First-principles data

- dissociation of adsorbed SiH₂Cl into SiHCl* and H* on Si-terminated CoSi₂(111): r²SCAN+rVV10//rev-vdW-DF2 (remark: not checked against measurements) reaction energy (each species adsorbed separately) -0.51 eV
- Al at the (10-11)[1-210] symmetric tilt grain boundary in hcp Ru, substituting for Ru, 1.52 solute atoms per nm²: r2SCAN shortest Al-Ru distance 2.55 Å, Bader charge of the Al solute 2.07 e, expansion normal to the boundary, relative to the clean one -0.01 Å
- gas-phase dissociation dmp⁺ (rearranged) → (CH3)2NCH2CH2CH⁺ (rearranged) + H, parent molecule: 3-dimethylaminopropyl radical: ωB97M-V//ωB97X-D3(BJ) (remark: not checked against measurements) dissociation energy at 0 K 4.13 eV
- N–Kr pair (neutral atoms, isolated), lowest-energy electronic solution found, vs. two non-interacting atoms: scalar-relativistic MP2 (remark: not checked against measurements) interaction energy (0.125 Å apart) 11778.6 eV, interaction energy (0.15 Å apart) 8481.6 eV, interaction energy (0.2 Å apart) 4895.0 eV, interaction energy (0.25 Å apart) 3158.6 eV, interaction energy (0.3 Å apart) 2132.9 eV, interaction energy (0.35 Å apart) 1461.6 eV
- bare (111) face of copper, reaction Hf(OiPr)4 → C12H27HfO4* + H* (by C-H scission; Hf(OiPr)4 = tetraisopropoxohafnium), 1.48 nm² surface unit cell: rev-vdW-DF2//r²SCAN+rVV10 (remark: not checked against measurements) reaction energy (from the separated reactants to the adsorbed products) -0.68 eV
- m-HfO₂, C substitutional on O adjacent to H at an interstitial site, O site surrounded by 3 Hf atoms averaging 2.08 Å away, m_tot(q = +3) = 0 μB, m_tot(q = +2) = 1 μB, q = +3 not in its ground-state configuration: HISS (remark: it has rearranged away from the named sites; one charge is never the lowest (negative U); one vibration describes it poorly; the host also self-traps holes; such values missed their lab check) emission width at 0 K (hole capture at charge +2) 0.42 eV
- adsorbate-free Ir (111) facet, Cl atom (in Cl3Si; bonded to Si, and to Ir of the surface) of reacted Si2Cl6 (split into Cl2Si (on Ir), Cl3Si (on Ir) and Cl (on Ir)), areal coverage of 0.98 per square nanometer: r²SCAN on r²SCAN+rVV10 geometries (remark: other products may be lower) Bader charge of Cl (ground state) -0.63 e, Bader charge of Cl (with the core hole, counting its charge) -0.06 e, adsorbate's gain of Bader electrons with the core hole (which overstates the charge transfer) 0.76
- water-induced splitting of the Si–N linkage of Si(NHSiH₃)F₂-NHSiH₃ (a molecular model of silicon nitride) in aqueous media, +3 explicit H2O, pure H2O, associative: ωB97M-V/C-PCM//B3LYP-D4 (remark: this method missed its lab check) Gibbs energy of the reactant complex relative to the separated reactants (25 °C) 20.0 kJ/mol, Gibbs energy of the first transition state relative to the separated reactants (Si-O forms, 25 °C) 41.8 kJ/mol, Gibbs energy of the first intermediate relative to the separated reactants (adduct, 25 °C) 25.8 kJ/mol, Gibbs energy of the second intermediate relative to the separated reactants (adduct, 25 °C) 44.0 kJ/mol, Gibbs energy of the third intermediate relative to the separated reactants (adduct, 25 °C) 0.9 kJ/mol, Gibbs energy of the fourth transition state relative to the separated reactants (Si-N breaks, 25 °C) 12.6 kJ/mol
- amorphous InZnO_x (In/Zn = 1/3), In atom (bonded to 6 O; 2.66 Å from the defect) at interstitial H (charge +1; as a hydroxyl; nearest metals Zn at 2.4 Å, Zn at 2.4 Å, Zn at 2.4 Å, In at 2.5 Å and In at 2.7 Å): r2SCAN (remark: such values missed their lab check, which had only other elements; a learned potential made the glass; the sign means little, as η is near 1) quadrupole coupling C_Q of ¹¹⁵In 140 MHz, field-gradient asymmetry η 0.90
- bond scission of adsorbed NH₂ that gives NH* and H* on platinum (111): rev-vdW-DF2 (remark: not checked against measurements) reaction energy (each species adsorbed separately) -0.10 eV
- fcc Au, r2SCAN-optimized geometry: LAK mean Fermi velocity 15.0 ×10⁵ m/s
- the reactant complex of the gas-phase silylation MoI4 + SiH4 → Mo(SiH3)I3 + HI, triplet: ωB97X-D3(BJ) Mo-I distance (bond that the reaction breaks) 2.53 Å, Mo-I Mayer bond order (bond that the reaction breaks) 1.28, H-Si distance (bond that the reaction breaks) 1.48 Å, H-Si Mayer bond order (bond that the reaction breaks) 0.94, Mo-Si distance (bond that the reaction forms) 4.41 Å, Mo-Si Mayer bond order (bond that the reaction forms) 0.00
- a Si dangling bond (backed by three Si) near the interface of SiO2 on Si0.75Ge0.25(001) strained to Si, 0.8 Å into the Si0.75Ge0.25 from interface 2, total charge 0, reaction: Si• + NH3 → Si-NH2 + H: LC-ωPBE (remark: one path at one site in one model; the bonds that change differ from those named; the released atom ends up bonded, not free; not checked against measurements) forward barrier 1.65 eV
- HCl-modified hydroxylated α-cristobalite SiO₂(101), starting from 4.9 single silanols per nm² and adsorbing 1.2 HCl per nm², surface unit cell of 1.63 nm²: RPBE//r²SCAN+rVV10 shift of the vacuum level from the unmodified surface (against the potential deep in the slab) 0.29 eV
- amorphous InGaZnO4, O atom (bonded to 1 In, 1 Ga and 2 Zn; 3.50 Å from the defect) at an O vacancy holding one H (charge -1; as H on metal; the missing O was bonded to 1 In, 1 Ga and 1 Zn; nearest metals Ga at 1.4 Å, In at 1.7 Å, Zn at 2.2 Å, Zn at 3.3 Å and In at 3.5 Å): HSE06 on r²SCAN geometries (remark: such values missed their lab check; a learned potential made the glass; metals trap two of the electrons, and in HSE06 such forms are almost never as stable as charge +1) quadrupole coupling C_Q of ¹⁷O 2.40 MHz
- transition state in the aqueous cleavage of the Ge-Si bond of GeH2(SiH3)-SiH3 (a cluster model of SiGe) by HCl, 3 further explicit waters, etchant at 1 mol/L, its parts already together, direct path with no adduct; at this point: Ge-Cl forms, Ge-Si breaks and H transfer: ωB97M-V/SMD//B3LYP-D4 Ge-Si Wiberg bond order (bond to the leaving group) 0.15, intrinsic atomic orbital charge on the central Ge 0.41 e, intrinsic atomic orbital charge on the leaving Si -0.09 e, Ge-Cl Wiberg bond order (forming bond) 0.70